r2SCAN predicts that beta-Na2S2 in P6_3/mmc (at 300 K) has a frequency at which the normalised accumulated lattice thermal conductivity reaches 50% of 75 cm^-1 and a frequency at which the normalised accumulated lattice thermal conductivity reaches 90% of 147 cm^-1.
r2SCAN gives perovskite TcCaO3 (at 600 K) a frequency at which the normalised accumulated lattice thermal conductivity reaches 50% of 92 cm^-1 and a frequency at which the normalised accumulated lattice thermal conductivity reaches 90% of 333 cm^-1.
r2SCAN predicts that BaAl4O7 in Pnma (at 300 K) has a frequency at which the normalised accumulated lattice thermal conductivity reaches 50% of 254 cm^-1 and a frequency at which the normalised accumulated lattice thermal conductivity reaches 90% of 517 cm^-1.
r2SCAN gives BiBaF7 in Pa-3 (at 300 K) a frequency at which the normalised accumulated lattice thermal conductivity reaches 50% of 31 cm^-1 and a frequency at which the normalised accumulated lattice thermal conductivity reaches 90% of 129 cm^-1.
r2SCAN predicts that Y3Bi5O12 in I-43m (at 300 K) has a frequency at which the normalised accumulated lattice thermal conductivity reaches 50% of 33 cm^-1 and a frequency at which the normalised accumulated lattice thermal conductivity reaches 90% of 166 cm^-1.
r2SCAN predicts that LaBaON in Pca2_1 (at 600 K) has a frequency at which the normalised accumulated lattice thermal conductivity reaches 50% of 48 cm^-1 and a frequency at which the normalised accumulated lattice thermal conductivity reaches 90% of 115 cm^-1.
r2SCAN predicts that RuYSr2O6 in P2_1/c (at 300 K) has a frequency at which the normalised accumulated lattice thermal conductivity reaches 50% of 61 cm^-1 and a frequency at which the normalised accumulated lattice thermal conductivity reaches 90% of 183 cm^-1.
r²SCAN+rVV10 gives Sr3GaP3 in Cmce (at 300 K) a frequency at which the normalised accumulated lattice thermal conductivity reaches 50% of 38 cm^-1 and a frequency at which the normalised accumulated lattice thermal conductivity reaches 90% of 77 cm^-1.